Computed values

AgFeSe<sub>2</sub>O<sub>8</sub> (C2/m, no. 12) (300 K) was studied in r2SCAN+U, where its 100 × τ<sub>4ph</sub>⁻¹/τ<sub>total</sub>⁻¹ for heat-carrying modes equals 17 and its coherence contribution to lattice thermal conductivity in percent equals 25.
Within r2SCAN meta-GGA, CaSO4 (P6422) (at 600 K) is found to have a 100 × τ<sub>4ph</sub>⁻¹/τ<sub>total</sub>⁻¹ for heat-carrying modes of 18 and a coherence contribution to lattice thermal conductivity in percent of 32.
Within r2SCAN meta-GGA, WCaBa<sub>2</sub>N<sub>4</sub> (Fddd, no. 70) (300 K) is found to have a 100 × τ<sub>4ph</sub>⁻¹/τ<sub>total</sub>⁻¹ for heat-carrying modes of 23.
Within r2SCAN meta-GGA, PdBaO<sub>3</sub> (P6<sub>3</sub>cm, no. 185) (300 K) is found to have a 100 × τ<sub>4ph</sub>⁻¹/τ<sub>total</sub>⁻¹ for heat-carrying modes of 5.